Calculated properties

Cl at the Σ7 (321)[-111] symmetric tilt grain boundary in bcc Mo, 1.08 solute atoms per nm² by RPBE (remark: the same calculation in r2SCAN missed its lab check) => solute segregation energy from its most stable site in bulk Mo to the most favourable segregation site (negative for exothermic segregation) -1.86 eV